DFT results

amorphous Si0.6La0.4O1.8 on GaN was studied in dielectric-dependent PBE0 (remark: a learned potential made the glass), where its computed insulator bandgap Eg equals 7.35 eV. a-Zr0.9Be0.1O1.9 on a 4H-SiC substrate was studied in dielectric-dependent PBE0 (remark: a learned potential made the glass), where its computed insulator bandgap Eg equals 5.61 eV. Within dielectric-dependent PBE0, a-Zr0.9Ta0.1O2.05 on a GaN substrate (remark: a learned potential made the glass) is found to have a computed insulator bandgap Eg of 5.45 eV. Within dielectric-dependent PBE0, a-La0.5Ta0.5O1.71N0.19 on a 4H-SiC substrate (remark: a learned potential made the glass) is found to have a computed insulator bandgap Eg of 4.93 eV.